Calculated properties

formula & case & method & remark & log10 of the forward rate constant in s⁻¹ at 200 °C, per site at unit coverages & log10 of the forward rate constant in s⁻¹ at 300 °C, per site at unit coverages & log10 of the forward rate constant in s⁻¹ at 400 °C, per site at unit coverages \\
\hline
reaction Mo(PhEt)2* + O* → Mo(PhEt)* + cyclo[C(CH2CH3)(O)CHCHCHCHCH]* on Mo(110) precovered with 4.6 O per nm² & 1.75 nm² cell, PhEt: ethylbenzene & harmonic transition-state theory on rev-vdW-DF2 & this method missed its lab check on clean surfaces' barriers; only an estimate, as no saddle converged; may be too fast, as any rise to the separated fragments isn't counted & -0.7 & 1.6 & 3.3 \\